Computed values

Within r2SCAN-D4//ωB97X-D3(BJ), gaseous IrHF2 (name: difluorohydridoiridium) (remark: not checked against measurements) is found to have a vertical ionization energy of 10.25 eV, an adiabatic ionization energy of 10.20 eV, a vertical electron affinity of 1.86 eV, an adiabatic electron affinity of 2.20 eV and an anion vertical detachment energy of 2.50 eV.
Within r2SCAN-D4//ωB97X-D3(BJ), gaseous TaMe2 (name: dimethyltantalum) (remark: not checked against measurements) is found to have a vertical ionization energy of 6.66 eV, an adiabatic ionization energy of 6.51 eV and a vertical electron affinity of 0.25 eV.
gaseous MoCp2H (name: bis(cyclopentadienyl)hydridomolybdenum) was studied in B2GP-PLYP-D3(BJ)//ωB97X-D3(BJ) (remark: not checked against measurements), where its vertical ionization energy equals 6.22 eV, its adiabatic ionization energy equals 6.08 eV, its vertical electron affinity equals 0.64 eV, its adiabatic electron affinity equals 0.81 eV and its anion vertical detachment energy equals 0.84 eV.
gaseous AlMe(OMe)2 (name: dimethoxo(methyl)aluminium) was studied in CCSD(T)//ωB97X-D3(BJ) (remark: not checked against measurements), where its vertical ionization energy equals 10.39 eV and its adiabatic ionization energy equals 9.68 eV.
Within B2GP-PLYP-D3(BJ)//ωB97X-D3(BJ), gaseous SeCl(OMe) (name: chloro(methoxo)selenium) (remark: not checked against measurements) is found to have a vertical ionization energy of 8.95 eV, an adiabatic ionization energy of 8.62 eV, a vertical electron affinity of 0.08 eV, an adiabatic electron affinity of 1.72 eV and an anion vertical detachment energy of 3.44 eV.
Within PBE0-D3(BJ)//ωB97X-D3(BJ), gaseous InF3(CO) (name: carbonyltrifluoroindium) (remark: not checked against measurements) is found to have a vertical ionization energy of 12.89 eV, an adiabatic ionization energy (the cation is rearranged) of 11.34 eV and a vertical electron affinity of 0.79 eV.
gaseous Pt(CO)2(OH2) (name: aquadicarbonylplatinum) was studied in r2SCAN-D4//ωB97X-D3(BJ) (remark: not checked against measurements), where its vertical ionization energy equals 8.91 eV, its vertical electron affinity equals 0.56 eV, its adiabatic electron affinity (the anion is in loosely held pieces) equals 1.40 eV and its anion vertical detachment energy (the anion is in loosely held pieces) equals 1.60 eV.
Within PBE0-D3(BJ)//ωB97X-D3(BJ), gaseous Si(OMe)(OEt) (name: ethoxo(methoxo)silicon) (remark: not checked against measurements) is found to have a vertical ionization energy of 8.95 eV and an adiabatic ionization energy of 8.28 eV.